Simulation summary

When Si4PN3 [C2/m] is calculated with r2SCAN0 (remark: doubtful: it includes the strain energy of another functional's geometry), the mixing energy relative to SiN and SiP in the Pnnm structure is 297.5 meV per atom.